formula, space group, system, theory, remark, result
cubic perovskite KNiF3, No. 221, +0.75% biaxial strain in the (001) plane, PBEsol+U, not the ground state, lowest optical phonon at the zone centre (negative if imaginary) 142.4 cm⁻¹
MgSiNSb, No. 156, +2% uniaxial strain along [0001], RPBE, -, lowest optical phonon at the zone centre (negative if imaginary) 116.3 cm⁻¹
Ba2CuO2Cl, No. 166, +1% biaxial strain in the (0001) plane, PBEsol, -, lowest optical phonon at the zone centre (negative if imaginary) 45.83 cm⁻¹; mean electronic relative permittivity 3.767; long-wavelength refractive index (mean over directions) 1.941; birefringence (extraordinary less ordinary index) -0.092
NbPt2Al3, No. 26, -, PET-OMat-S (machine-learned potential), -, lowest optical phonon at the zone centre (negative if imaginary) 20.38 cm⁻¹
SnGe3, No. 115, -1% biaxial strain in the (100) plane, PET-OMAD-S (machine-learned potential), -, lowest optical phonon at the zone centre (negative if imaginary) 52.98 cm⁻¹
SrTiO3, No. 99, +0.8% biaxial strain in the (001) plane, r2SCAN, -, lowest optical phonon at the zone centre (negative if imaginary) -135.6 cm⁻¹
GaN, No. 194, -, LDA, -, lowest optical phonon at the zone centre (negative if imaginary) -27.81 cm⁻¹
NbS2, -, two-dimensional structure, PBEsol, -, lowest optical phonon at the zone centre (negative if imaginary) 215.6 cm⁻¹
purple plague (AuAl2), No. 225, -, BLYP, -, lowest optical phonon at the zone centre (negative if imaginary) 197.4 cm⁻¹
ScInN2, No. 187, -, PET-OMat-S (machine-learned potential), -, lowest optical phonon at the zone centre (negative if imaginary) 134.2 cm⁻¹
Hg2STe, No. 156, -2% uniaxial strain along [0001], Stillinger-Weber (force field), -, lowest optical phonon at the zone centre (negative if imaginary) 44.96 cm⁻¹
SnSSe, -, "two-dimensional structure, -1% biaxial strain in its plane", PBEsol, -, lowest optical phonon at the zone centre (negative if imaginary) 134.4 cm⁻¹